DFT results

[r2SCAN meta-GGA] gallium mononitride, silicon dopant on a gallium site neighboring the fluorine interstitial (Si_Ga–F_i), charge 0, Cs symmetry, local vibrational mode: the 9th highest of 10 found about its light atoms, in a phonon gap (remark: further local modes may be missing): fractional contribution of the defect's fluorine atom to the kinetic energy of the mode = 0.25, fractional contribution of the defect's silicon atom to the kinetic energy of the mode = 0.22, kinetic energy fraction of the mode localized on a Ga atom near the defect = 0.10, fraction of the mode's kinetic energy on a Ga atom 2.01 Å from the defect's F atom = 0.06, modal KE fraction (N neighbour, 1.84 Å from defect Si) = 0.06, KE(N)/KE(mode) for N at 1.83 Å from defect Si (higher ratio of 2 such atoms) = 0.05